Computed values

Task: estimate the HSE06+BSE result for Sc₃LaO₆ [R3] (remark: doubtful).
Answer: ground-state direct-exciton binding energy 0.659 eV, spectral position of the lowest-energy bright exciton 5.447 eV and refractive index at λ = 589 nm from the Bethe–Salpeter equation 2.177

When unstrained SrSiO3 (monoclinic) is measured, the refractive index is 1.599 (at 589 nm, smaller of two listed indices).
Task: estimate the HSE06+BSE result for strontium metasilicate (SrSiO₃) [R3m] (at the lattice parameters of SrCO₃).
Answer: ground-state direct-exciton binding energy 0.632 eV and refractive index at λ = 589 nm from the Bethe–Salpeter equation 1.866

When ZnCO3 (R-3c) at ambient pressure is measured, the refractive index is 1.7.
Task: estimate the HSE06+BSE result for smithsonite (ZnCO3) [R-3c] (at 1.5 GPa).
Answer: ground-state direct-exciton binding energy 1.590 eV, spectral position of the lowest-energy bright exciton 6.069 eV and refractive index at λ = 589 nm from the Bethe–Salpeter equation 1.843

When unstrained CaO (cubic, Fm-3m) is measured, the refractive index is 1.837 (293 K).
Task: estimate the HSE06+BSE result for rock salt quicklime [Fm3̄m] (uniaxially strained by +0.8% along [110]).
Answer: ground-state direct-exciton binding energy 0.474 eV, spectral position of the lowest-energy bright exciton 5.174 eV and refractive index at λ = 589 nm from the Bethe–Salpeter equation 2.018